Computed values

Within LDA, tetragonal KCdBi (space group P4/nmm) is found to have a ΔEf of -0.36 eV/atom.

Rh2CdSn (space group Fm-3m) was studied in AM05, where its N(E) within ~0.2 eV of EF equals 0.605 states/eV per atom and its mean magnitude of the group velocity on the Fermi surface equals 3.827 10⁵ m/s.

trigonal HfZrMo4N6 (space group P312) was studied in GGA-PBEsol, where its lowest Γ-point phonon frequency excluding acoustic modes (imaginary reported as negative) equals 153.7 cm-1.

hexagonal Y2Co3Ni9P7 (space group P-6) was studied in GGA-PBE, where its magnetic moment equals 0.03 μB per atom.

orthorhombic SrPbTi2O6 (space group Pmm2) was studied in MACE-MPA-0 (machine-learned potential), where its GH equals 37.24 GPa, its E_Hill equals 91.53 GPa, its Voigt-Reuss-Hill Poisson ratio ν_VRH equals 0.229, its longitudinal acoustic velocity (polycrystalline average) equals 4.293 km s⁻¹, its speed of sound (shear waves, polycrystal) equals 2.546 km s⁻¹ and its elastic Debye temperature θD equals 347.8 K.

CuCo2O3 (space group P3m1) (at 16 GPa) was studied in GGA-PBEsol, where its mean atomic volume equals 9.9 Å³ per atom.

orthorhombic In2AlP2Sb (space group Imm2) (-3% equibiaxial strain in (001)) was studied in WC, where its E_strain equals 13.68 meV atom⁻¹ and its ⟨σ∥⟩ (tension positive) equals -2.821 GPa.

Within GGA-PBE, orthorhombic Ba2CaHf3O9 (space group Amm2) is found to have a d_max from Ba to its first coordination shell of 3.665 Å.

Within GFN1-xTB (tight binding), SiGe (space group C2/m) (-0.75% biaxial strain in the (100) plane) (remark: doubtful) is found to have an effective mass of electrons of 0.35 m₀.

Within GGA-PBEsol, hexagonal TaNbC2 (space group P-6) is found to have a ΔEf of -0.13 eV/atom.

cubic Co3NiSi8 (space group Pm-3m) (-4.5% equibiaxial strain in (110)) was studied in GGA-PBE, where its volumetric mass density equals 5.228 g/cc, its average nearest-neighbor distance ⟨dNN⟩ equals 2.245 Å, its minimum distance from Co to its nearest neighbors equals 2.243 Å, its d_max from Co to its first coordination shell equals 2.316 Å and its out-of-plane strain normal to (110) equals 3.513 %.

Within GGA-PBE, sinoite (Si2N2O) (-2.4% [010] uniaxial strain) is found to have a d_max from N to its first coordination shell of 1.733 Å and a mean lateral strain ε_lat of 0.343 %.